Task: estimate the PBEsol against the same structure result for rock-salt SnAs (space group Fm-3m) (compare: structure).
Answer: energy in PBEsol above the lower structure in its try's report -53 meV per atom

Task: estimate the PBEsol against the same structure result for CaAl2O4 (space group P2_1/m) (compare: structure).
Answer: energy in PBEsol above the lower structure in its try's report 6 meV per atom

Q: What does PBEsol against the same structure give for SrCN2 (space group I4/mcm) (compare: structure)?
A: The energy in PBEsol above the lower structure in its try's report is 32 meV per atom.

Task: estimate the PBEsol against the same structure result for FeSi-type PtGa (compare: structure).
Answer: energy in PBEsol above the lower structure in its try's report -26 meV per atom

Task: estimate the PBEsol against the same structure result for BaNiSi (space group Pnma) (compare: structure).
Answer: energy in PBEsol above the lower structure in its try's report 8 meV per atom

Task: estimate the PBEsol against the same structure result for PdBi2 (space group I4/mmm) (compare: structure).
Answer: energy in PBEsol above the lower structure in its try's report 42 meV per atom

Task: estimate the PBEsol against the same structure result for NaLaTi2O6 (space group P2_1/m) (compare: structure).
Answer: energy in PBEsol above the lower structure in its try's report 27 meV per atom